amorphous Ga-Zn-O with Ga:Zn = 2:1, Ga atom (bonded to 4 O; 3.64 Å from the defect) at interstitial H (charge -1; as a hydroxyl; nearest metals Ga at 2.4 Å, Zn at 2.5 Å, Zn at 3.1 Å, Ga at 3.1 Å and Zn at 3.2 Å) by LAK on r2SCAN geometries (remark: such values missed their lab check; a learned potential made the glass; it may ionize in a larger cell; metals trap two of the electrons) => ⁷¹Ga quadrupole coupling constant (C_Q) -16.9 MHz
corundum (Al₂O₃), defect pair of substitutional La on the Al site and substitutional C on the O site (LaAl–CO), charge +1, spin 1/2, about C1 symmetry by PBEsol on HSE06 geometries (remark: this charge is never the stable one) => total spin-up minus spin-down population of the Al atoms 0.11 electrons, total spin-up minus spin-down population of the C atoms 0.54 electrons, total spin-up minus spin-down population of the La atoms 0.02 electrons, total spin-up minus spin-down population of the O atoms 0.32 electrons
amorphous Ga-Zn oxide (Ga:Zn = 5:1), Ga atom (bonded to 5 O at 1.85 to 2.05 Å), defect-free, quenched sample 8 by HSE06 on r2SCAN geometries (remark: such values missed their lab check; a learned potential made the glass) => ⁷¹Ga quadrupole coupling constant (C_Q) 4.8 MHz
gaseous ZrF4(NHMe2), name: (dimethylamine)tetrafluorozirconium by G0W0@ωB97X-D3(BJ)//ωB97X-D3(BJ) (remark: not checked against measurements) => EB of occupied level 13 (numbered from the HOMO, degenerate levels grouped) 18.2 eV, EB of occupied level 14 (numbered from the HOMO, degenerate levels grouped) 22.3 eV, EB of occupied level 15 (numbered from the HOMO, degenerate levels grouped) 24.1 eV, EB of occupied level 16 (numbered from the HOMO, degenerate levels grouped) 29.8 eV, EB of occupied level 17 (numbered from the HOMO, degenerate levels grouped) 34.7 eV, EB of occupied level 18 (numbered from the HOMO, degenerate levels grouped) 35.7 eV
4H-SiC, defect pair of a vacant Si site and substitutional P on the Si site (VSi–PSi), in its lowest form at each charge by HSE06 hybrid DFT (remark: not checked against measurements) => algebraically smallest eigenvalue of Pij, the elastic dipole tensor, in the -2 charge state with EF at the valence-band edge (positive if the crystal expands) -2.9 eV, middle eigenvalue of the elastic dipole tensor, charge state -2, EF at the valence band maximum (positive for lattice expansion) 0.9 eV, largest elastic dipole eigenvalue at charge -2, Fermi energy at the valence-band maximum (positive if the lattice expands) 8.8 eV
amorphous In-Ga-O with In:Ga = 1:2, O atom (bonded to 1 In and 2 Ga; 2.59 Å from the defect) at an O vacancy with one H 3.6 Å away (charge -1; as H on metal; the missing O was bonded to 1 In and 2 Ga; the metals nearest to the vacant site are In at 1.5 Å, Ga at 1.7 Å, In at 2.5 Å, Ga at 3.0 Å and Ga at 3.3 Å) by HSE06 on r2SCAN geometries (remark: such values missed their lab check; a learned potential made the glass; metals trap two of the electrons, and in HSE06 such forms are almost never as stable as charge +1; the sign means little, as η is near 1) => ¹⁷O quadrupolar coupling constant C_Q 4.04 MHz
reaction CH3* → CH2* + H* on Si-terminated NiSi2(111) precovered with 3.5 CH3 per nm², 1.15 nm² cell by rev-vdW-DF2 => transition-state C–H bond length for the bond being broken 1.72 Å, modulus of the imaginary harmonic frequency of the transition structure on a rigid slab 718 cm⁻¹, net adsorbate charge at the transition state from Bader analysis -1.02 e, ΔZPE‡ (forward) -0.15 eV
clean (111) surface of platinum, Cl atom (in Cl3Si; bonded to Si; one of 3 alike) of reacted Si2Cl6 (split into Cl3Si (on Pt), Cl2Si (on Pt) and Cl (on Pt)), coverage 0.94 per nm² by r2SCAN on r2SCAN+rVV10 geometries (remark: other products may be lower) => atoms-in-molecules (AIM) charge on Cl in the ground state -0.72 e, atoms-in-molecules (AIM) charge on Cl with the core vacancy present and its charge counted -0.03 e, core-hole-induced increase in the adsorbate's Bader electron count (overestimates CT) 0.68, spread of initial-state Cl 2p3/2 binding-energy shifts over like sites (maximum minus minimum) 0.27 eV
α-cristobalite SiO2(101) with 4.9 single silanols per nm², reaction O-InMe2* + glycol → O-InMe(OCH2CH2OH)* + CH4 (co-reactant's ligand exchange; following O-H* + InMe3 → O-InMe2* + CH4; the grafted In is bonded to one O and one OH of the surface), 1.63 nm² cell by RPBE//r2SCAN+rVV10 (remark: not checked against measurements; includes a rearrangement of the surface) => reactant Ead (negative for exothermic adsorption) -0.54 eV
(1̄11) face of bare monoclinic ZrO₂, ordered monolayer of the alcohol C4H10O (R-OH → RO* + H*, R = butyl, H* on a surface anion), 4.51 molecules per nm², 2 per cell by rev-vdW-DF2 (remark: not checked against measurements; protons moved, so the layer isn't quite the equation's product) => grafting energy per molecule from the vapour onto the ungrafted surface (favourable when negative) -1.53 eV, reaction energy per unit area relative to the uncoated surface and gas-phase molecules (negative = favorable) -6.9 eV/nm²
am-InGaZnO₄, Ga atom (with a share of the trapped electrons; neighbours O at 1.86, 1.91 and 1.95 Å; nearest metal Ga at 2.54 Å; 1.65 Å from the defect) at an O vacancy holding one H (charge -1; as H on metal; the missing O was bonded to 1 In and 2 Ga; nearest metals Ga at 1.7 Å, Ga at 1.8 Å, In at 2.4 Å, Zn at 2.8 Å and Zn at 3.2 Å) by LAK on r2SCAN geometries (remark: such values missed their lab check; a learned potential made the glass; metals trap two of the electrons, and in HSE06 such forms are almost never as stable as charge +1) => ⁷¹Ga quadrupole coupling constant (C_Q) -25.5 MHz, asymmetry parameter of the nuclear quadrupole interaction 0.27
WO₃ in P2₁/c, substitutional P on the O site (PO), on the 4e site with 2 W neighbours at a mean 1.97 Å by HSE06 hybrid DFT (remark: a lower state may be missing; not converged with the cell's size; the host's gap is unsure; not checked against measurements) => triple donor level (3+/2+) below Ec 0.24 eV